[r2SCAN] HgZnS2 (I-42d), at 4.5 GPa: calculated band gap Eg = 1.11 eV
[OFR2] Mo3Al (Cmcm): calculated band gap Eg = 0.00 eV [expt.: Mo3Al (A15, Pm-3n): band gap 0 eV (a metal, no gap)]
[HSE06] orthorhombic SrAlPt2Ga4 (Amm2), at the lattice parameters of SrMgPt2Ga4: calculated band gap Eg = 0.00 eV
[HISS] orthorhombic ordered W1.5Mo0.5Ru (Cmmm): calculated band gap Eg = 0.00 eV
[optB88-vdW] triclinic Mo4Cr (P-1): calculated band gap Eg = 0.00 eV
[HSE06] monoclinic ZrPtS2Se2 (C2/m): calculated band gap Eg = 0.87 eV
[PBEsol] tetragonal Ag2CdSiTe4 (I-42m): calculated band gap Eg = 0.22 eV
[LDA] orthorhombic Zr2AlSi2 (Immm): calculated band gap Eg = 0.00 eV